When PtK2RbO4 [I-4m2, No. 119] is calculated with r2SCAN, the mean atomic volume is 18 Å3/atom.
We ran r2SCAN on substitutional gallium on the cadmium site in InCdSbSe [R3m, No. 160] (site fraction 1/7) and found that its unit-cell edge length a is 4.516 Å, its cell parameter along the c axis is 21.82 Å, its average distance from the dopant site to its 4 nearest neighbors is 2.645 Å and its relative change in volume per atom is -0.160 %.
When SnAsSe3 [R3m, No. 160] is calculated with rev-vdW-DF2, the D(E) averaged from about 0.2 eV below to about 0.2 eV above EF is 0.518 states/eV per atom.
We ran PBEsol on a neutral Al-on-Sb antisite (site 2 of 2) in Al4PAsSb2 [R3m] (32-atom cell, from the pure elements) (remark: doubtful) and found that its energy of formation is 1.8 eV.